Computed values

Formula; Space group; System; Theory; Remark; Calculated energy band gap [eV]; observed
TaCaNO2; I4/mcm; -; r2SCAN50; -; 4.97; TaCaNO2 (perovskite, Pnma): optical gap 2.4 eV (powder, 298 K, diffuse reflectance onset)
(10-10) Ga3PtNb2 surface; P6_3/mmc; thickness t = 13.4 Å; BEEF-vdW; -; 0.00; -
Au8CuGe2; C2/m; (010) surface, 10.6 Å film; DFT-HSE06; -; 0.00; -
(0 1 0) AuAg3S2 surface; Ibam; thickness t = 12.7 Å; HSE12+SOC; -; 2.38; -
Tl2S2Te; Cmc21; (110) surface, 11.9 Å film; DFT-r2SCAN; -; 1.29; -
(0 1 0) AlScY2O6 surface; P2_1/c; thickness t = 11.1 Å; HSE12; -; 5.43; -
(0 1 0) SrO2 surface; C2/c; thickness t = 3.8 Å; HISS; -; 4.81; -
(1 0 0) Sc2YN3 surface; P2_1/m; thickness t = 16.9 Å; DFT-PBEsol; -; 0.37; -
AlTi2; Pnma; -; DFT-HSE06; -; 0.00; -
GaZn8Ni6; R-3; -; SOGGA; -; 0.00; -
Cd2Hg2STe3; Cm; (010) surface, 11.2 Å film; HISS; -; 1.67; -
(1 1 0) Al4Ir5W surface; P4/mmm; thickness t = 8.2 Å; DFT-HSE06; -; 0.00; -
Ru8Co; C2/m; -; v2-sregTM; -; 0.00; -
Ga2AsSb; Pmn21; (010) surface, 16.7 Å film; HISS; -; 1.19; bulk GaAs0.5Sb0.5 (alloy, F-43m): band gap 0.81 eV
(1 1 0) RuPu surface; Pm-3m; thickness t = 9.4 Å; mBEEF; doubtful; 0.00; -
K2In2IBr5; P1; -; HISS+SOC; -; 2.31; -